Within HSE06 (relaxed in HSE06), O interstitial in amorphous InGaZnO4 (cooling rate 270 K/ps) (site-averaged) (remark: a learned potential made the glass; not checked against measurements, and a related check on crystals missed) is found to have an effective electron–electron correlation energy U of -0.60 eV.